When YAlO3 (P63/mmc) (on the lattice of InAlO3) is calculated with PBEsol (remark: without LO-TO splitting), the highest zone-center phonon is 813 cm-1.